1. amorphous SiO2 of ordinary density, built by bond switching, one CO2 molecule, at one cell's bottleneck, in a ring of 8 Si and 8 O atoms, centred 2.11 Å from the nearest atom of the undisturbed glass, closest contact C to O 2.44 Å: r²SCAN+rVV10 (remark: not checked against measurements; the glass is a bond-switching model) barrier to permeation (highest point of the easiest path through the glass, relative to the free gas) 0.73 eV, barrier to diffusion (highest point of the easiest path through the glass, relative to the lowest site) 1.20 eV, zero-point correction to the barrier to permeation 0.04 eV